First-principles data

| crystal | case | functional | remark | result |
|---|---|---|---|---|
| the aqueous cleavage of the Si-C bond of Si(OSiH3)(OH)2-CH3 (a cluster model of a low-k organosilicate) by acid hydrolysis with H3O⁺ | 3 further explicit waters, etchant at 1 mol/L, dissociative path | ωB97M-V/C-PCM//B3LYP-D4 | this method missed its lab check; no saddle was found, so a constrained structure stands in for it; in ωB97M-V/SMD it lies below a neighboring minimum, so is no barrier from that side; probably too high, as the hydronium must stay beside the bond | Gibbs energy of the second transition state relative to the separated reactants (Si-O forms and H transfer, 25 °C) 147.4 kJ/mol |
| H2SO4-aided aqueous reaction of water with the SiO2 model cluster SiF3-OSiH3 that breaks the Si–O bond | associative reaction path, 1 M etchant as a preformed complex, 3 added explicit waters | r2SCAN-D4/SMD//B3LYP-D4 | this method missed its lab check; in ωB97M-V/SMD it lies below a neighboring minimum, so is no barrier from that side | Gibbs energy of the second transition state relative to the separated reactants (H transfer, 25 °C) 25.5 kJ/mol |
| aqueous Ge(SiH3)(OH)2-SiH3 + HF2⁻ reaction (Ge–Si cleavage, SiGe cluster model) | 1 further explicit water, etchant at 1 mol/L, associative path | LC-ωPBE-D3(BJ)/SMD//B3LYP-D4 | this method missed its lab check; no saddle was found, so a constrained structure stands in for it; with so few waters the separated reactants lie too high, so the etchant seems too reactive | Gibbs energy of the second transition state relative to the separated reactants (Ge-Si breaks, 25 °C) 149.9 kJ/mol |
| the aqueous cleavage of the Ge-O bond of GeH2(SiH3)-OH (a cluster model of SiGe) by HCl | 3 further explicit waters, etchant at 1 mol/L, its parts already together, associative path | DLPNO-CCSD(T)/CBS//B3LYP-D4 plus ωB97M-V/SMD solvation | this method missed its lab check; no saddle was found, so a constrained structure stands in for it; in ωB97M-V/SMD it lies below a neighboring minimum, so is no barrier from that side | Gibbs energy of the second transition state relative to the separated reactants (Ge-O breaks, 25 °C) -15.6 kJ/mol |
| neutral Ga–P bond hydrolysis in Ga(OH)2(H2O)–PH2 (GaP cluster model) in water | microsolvated by 3 additional waters, hydrolysis in pure water | ωB97M-V/C-PCM//B3LYP-D4 | this method missed its lab check; in ωB97M-V/SMD it lies below a neighboring minimum, so is no barrier from that side; includes the metal's uptake of water; the metal may hold too few waters | Gibbs energy of the second transition state relative to the separated reactants (Ga-P breaks, 25 °C) -1.5 kJ/mol |
| splitting of the Ge-Ge bond by HF under aqueous conditions in the GeH2(OH)-GeH3 cluster representing germanium | extra explicit waters: 3, etchant: 1 M, mechanism: associative | ωB97M-V/SMD//B3LYP-D4 | this method missed its lab check; no saddle was found, so a constrained structure stands in for it; in ωB97M-V/SMD it lies below a neighboring minimum, so is no barrier from that side | Gibbs energy of the second transition state relative to the separated reactants (Ge-Ge breaks, 25 °C) 139.7 kJ/mol |
| the aqueous cleavage of the Ga-P bond of Ga(OH)2(H2O)-PH2 (a cluster model of GaP) by acid hydrolysis with H3O⁺ | 6 further explicit waters, etchant at 1 mol/L, hydrolysis | LC-ωPBE-D3(BJ)/SMD//B3LYP-D4 | this method missed its lab check; in ωB97M-V/SMD it lies below a neighboring minimum, so is no barrier from that side; includes the metal's uptake of water; the metal may hold too few waters | Gibbs energy of the second transition state relative to the separated reactants (Ga-P breaks, 25 °C) -14.8 kJ/mol |
| combined attack of HF and H3O⁺ on a Si(CH3)(OH)2-NHSiH3 cluster representing SiCN with Si–N bond rupture in aqueous medium | associative reaction path, 1 M etchant as a preformed complex, 3 added explicit waters | PBE0-D3(BJ)/SMD//B3LYP-D4 | this method missed its lab check; in ωB97M-V/SMD it lies below a neighboring minimum, so is no barrier from that side | Gibbs energy of the second transition state relative to the separated reactants (H transfer, 25 °C) -2.5 kJ/mol; Gibbs energy of the third transition state relative to the separated reactants (Si-N breaks and H transfer, 25 °C) -1.0 kJ/mol |
| the aqueous cleavage of the Si-N bond of SiH(OH)2-NHSiH3 (a cluster model of silicon nitride) by water (helped by H3PO4) | 3 further explicit waters, etchant at 1 mol/L, associative path | PBE0-D3(BJ)/SMD//B3LYP-D4 | this method missed its lab check; in ωB97M-V/SMD it lies below a neighboring minimum, so is no barrier from that side | Gibbs energy of the second transition state relative to the separated reactants (H transfer, 25 °C) 11.9 kJ/mol |
| NH3-promoted Si–N hydrolysis of the silicon nitride model cluster Si(OH)3-NHSiH3 in water | extra explicit waters: 3, etchant: 1 M, mechanism: associative | r2SCAN-D4/SMD//B3LYP-D4 | this method missed its lab check; in ωB97M-V/SMD it lies below a neighboring minimum, so is no barrier from that side | Gibbs energy of the second transition state relative to the separated reactants (H transfer, 25 °C) 40.9 kJ/mol; Gibbs energy of the fourth transition state relative to the separated reactants (Si-N breaks, 25 °C) 25.3 kJ/mol |
| the aqueous cleavage of the B-O bond of [B(OH)F2-OSiH3]⁻ (a cluster model of borosilicate glass) by water | 3 further explicit waters, in pure water, dissociative path | ωB97M-V/SMD//B3LYP-D4 | this method missed its lab check; no saddle was found, so a constrained structure stands in for it; in ωB97M-V/SMD it lies below a neighboring minimum, so is no barrier from that side | Gibbs energy of the second transition state relative to the separated reactants (B-O forms, 25 °C) 90.1 kJ/mol |
| H3PO4-promoted Si–N hydrolysis of the silicon nitride model cluster Si(NHSiH3)(NH2)2-NH2 in water | extra explicit waters: 3, etchant: 1 M, mechanism: associative | PBE0-D3(BJ)/SMD//B3LYP-D4 | this method missed its lab check; in ωB97M-V/SMD it lies below a neighboring minimum, so is no barrier from that side | Gibbs energy of the second transition state relative to the separated reactants (2 H transfers, 25 °C) -32.7 kJ/mol |
| Ga–P bond oxidation in GaCl2(H2O)-PH2 (GaP cluster model) by aqueous Br2 | 3 extra explicit H2O, [etchant] = 1 M, multistep oxidation pathway | LC-ωPBE-D3(BJ)/SMD//B3LYP-D4 | this method missed its lab check; in ωB97M-V/SMD it lies below a neighboring minimum, so is no barrier from that side; includes the metal's uptake of water; the metal may hold too few waters | Gibbs energy of the second transition state relative to the separated reactants (Ga-P breaks, 25 °C) -156.2 kJ/mol |
| cleavage of the Si–Si bond in the Si cluster model Si(OH)3-SiH3 by aqueous OH⁻ | no further explicit waters, etchant at 1 mol/L, associative path | ωB97M-V/C-PCM//B3LYP-D4 | this method missed its lab check; in ωB97M-V/SMD it lies below a neighboring minimum, so is no barrier from that side; with so few waters the separated reactants lie too high, so the etchant seems too reactive | Gibbs energy of the second transition state relative to the separated reactants (Si-Si breaks, 25 °C) -71.0 kJ/mol |
| aqueous SiH2(GeH3)-GeH3 + HF2⁻ reaction (Si–Ge cleavage, SiGe cluster model) | extra explicit waters: 3, etchant: 1 M, mechanism: associative | ωB97M-V/SMD//B3LYP-D4 | this method missed its lab check; no saddle was found, so a constrained structure stands in for it | Gibbs energy of the second transition state relative to the separated reactants (Si-Ge breaks, 25 °C) 75.4 kJ/mol |
| aqueous Si(NH2)3-N(CH3)SiH3 + HF2⁻ reaction (Si–N cleavage, SiCN cluster model) | extra explicit waters: 3, etchant: 1 M, mechanism: associative | PBE0-D3(BJ)/SMD//B3LYP-D4 | this method missed its lab check; in ωB97M-V/SMD it lies below a neighboring minimum, so is no barrier from that side | Gibbs energy of the second transition state relative to the separated reactants (H transfer, 25 °C) 37.5 kJ/mol; Gibbs energy of the third transition state relative to the separated reactants (H transfer, 25 °C) 39.9 kJ/mol |